Calculated properties

formula, space group, system, theory, remark, result
wurtzite AlN, P63mc, "Pd on Al's site, charge 0, spin 3/2, about C3v symmetry, nucleus: N with 4 Al at 1.88 to 1.90 Å, 4.8 Å from the atom with the most spin, mean of 6 alike", HSE06, -, a_iso(¹⁴N) 0.71 MHz; ¹⁴N anisotropic hyperfine constant b (A∥ = a + 2b) 0.31 MHz; ¹⁴N nuclear quadrupole coupling constant -0.14 MHz; η 0.23; net unpaired spin inside the atomic Voronoi polyhedron 0.014 electrons; PAW-sphere s spin population of the atom 0.001 electrons
CH3CH2I(a) → CH2CH2I(a) + H(a) on the Mo(110) surface with a preadsorbed fluorine density of 10.7 atoms/nm², -, 1.12 nm² cell, r2SCAN+rVV10//rev-vdW-DF2, "the same calculation in rev-vdW-DF2 missed its lab check on clean surfaces' barriers; the layer has a lower arrangement that the search missed; the barrier may be too high, as the path starts above the reactants' lowest state; the layer rearranges into a higher form than its reference, and a lower one may exist; the clean surface's value is doubtful", "E_TS(covered) − E_TS(clean), both relative to the gas phase 1.34 eV"
monoclinic hafnium oxide, -, "indium-on-hafnium substitution complexed with a silicon-on-hafnium substitution (InHf–SiHf), charge 0, spin 1/2, about C1 symmetry, nucleus: Hf with 7 O at 2.02 to 2.33 Å, 3.54 Å from the atom with the most spin", PBEsol on HSE06 geometries, "a lower, rearranged state exists; the isotropic part lacks core polarization", isotropic hyperfine coupling constant of ¹⁷⁷Hf -9.36 MHz; ¹⁷⁷Hf dipolar HFC A_dip (A∥ = A_iso + 2A_dip) 0.68 MHz
Ga at the coincidence-site-lattice (CSL) interface of Cu(111) and trigonal Ta2N(0001) with Ta termination, -, "one solute atom per 0.72 nm², matched at 13:9 surface cells, rotated by 13.9°, Ta2N strained by -1.2% and -1.2%", r2SCAN, "this method missed its lab check; an idealized interface, with no sites tried inside the Ta2N; the conductor would break within itself first", "Δ(2γ_int) per solute atom in the Rice-Wang model, solute on the Cu fracture surface (negative = embrittling) -0.30 eV; ΔW_sep per unit area, solute staying with the Cu slab on separation -0.07 J m⁻²"
a-Ga-Zn-O (cation ratio Ga:Zn = 1:5), -, "Zn atom (neighbours O at 1.96, 1.96, 2.03 and 2.14 Å; nearest metal Zn at 2.88 Å), defect-free, quenched sample 7", LAK ΔSCF on r2SCAN geometries, not checked against measurements; a learned potential made the glass, Zn 2p core-level shift (CLS) from the mean Zn binding energy in the pristine film 0.16 eV
"dissociative (e,2e) ionization of gas-phase Fe(CO)4(PF3) to CO⁺ and neutral Fe(CO)3(PF3)", -, -, ωB97M-V//ωB97X-D3(BJ), not checked against measurements; the double hybrid and the other functionals disagree; a ground state's spin is unsure, "E_th (thermochemical, 0 K) 15.60 eV"
Ru(0001)-(2×2) with 0.25 ML of O in hcp sites, -, "Cl atom (bonded to Ta, and to 2 Ru of the surface) of intact adsorbed TaCl5, coverage 0.99 per nm²", r2SCAN ΔSCF on r2SCAN+rVV10 geometries, not checked against measurements, "ΔE_B(Cl 2p3/2) + Φ(adsorbate-free surface), relative to the average over 5 Cl bonded to Ta in gaseous TaCl5 -1.93 eV; initial-state part of the Cl 2p3/2 shift (relative to Cl bonded to Ta in gaseous TaCl5, a mean over 5 such atoms, after adding the adsorbate-free surface's work function) 0.74 eV; final-state (screening) part of the Cl 2p3/2 shift (relative to Cl bonded to Ta in gaseous TaCl5, a mean over 5 such atoms, after adding the adsorbate-free surface's work function) -2.67 eV"
ZnTe, F-43m, "As on Te's site, charge -1, no free-carrier scattering", HSE06 (partly with r2SCAN force constants) + T-matrix and Boltzmann transport, the same calculation in r2SCAN missed its lab check on dopants that give free carriers; the defect's scattering is probably a little low, "threshold defect concentration (10% decrease in lattice thermal conductivity κ_lat, 300 K) 9.6e+19 per cm³"
LiF(100) surface, -, "ligand transfer F* + BCl3 → Cl* + BFCl2, which hands Cl to a top Li atom (originally bonded to 5 F), 1.18 nm² cell", HSE06-D3(BJ)//r2SCAN+rVV10, not checked against measurements, "adsorption energy before reaction (negative if bound) -1.02 eV; ΔE_rxn (separated reactants → separated products) -0.44 eV; reaction energy before product desorption, relative to the separated reactants -0.82 eV; product desorption energy 0.37 eV"
amorphous SiO2 with 4.1 OH per nm², -, "etch step (*O)2SiF2 + ClF3(g) → (*O)SiF3 + *OClF2 (ClF3 breaking the Si-O back bond; once the site has reacted with 1 HF), at the Si that starts bonded to F at 1.57, F at 1.58, O at 1.60 and O at 1.61 Å, whose 1.61 Å bond breaks, 1.45 nm² cell", r2SCAN+rVV10, "this method missed its lab check on barriers; a higher saddle may lie on the way; a lower path may exist; one patch of a glass that a learned potential made; one site of one small amorphous model; the surface is metastable, as it has a lower form", reaction barrier measured from the adsorbed initial state 0.64 eV; TS energy relative to isolated reactants -0.10 eV; ΔE‡_rev 0.61 eV; ΔE‡_overall (maximum of E_j − E_i with state j after state i) 0.64 eV
oxidation by H2O2(aq) combined with F⁻ of the silicon-germanium bond in the Si(GeH3)3-GeH3 cluster used to model SiGe, -, "3 further explicit waters, etchant at 1 mol/L, its parts already together, multistep oxidation", ωB97M-V/SMD//B3LYP-D4, this method missed its lab check; the change with temperature is unreliable; ωB97M-V's barriers for Ge and SiGe are far above those from measured etch rates, Gibbs energy of activation at 80 °C taken as the largest increase from the reactants or any preceding minimum 127.5 kJ mol⁻¹; log10 of the pseudo-first-order Eyring rate constant per bond in s⁻¹ at 80 °C and 1 mol/L preassociated etchant -6.0
gaseous Rh(CH3)(chd), -, "chd: 1,3-cyclohexadiene", ωB97X-D3(BJ), -, dipole moment 2.05 D